Simulation summary

HSE03 gives Sc2AgIn (P4/mmm) (under 1 GPa pressure) a N(E) within ~0.2 eV of EF of 0.483 states/eV per atom and an average vF of 4.680 10⁵ m/s.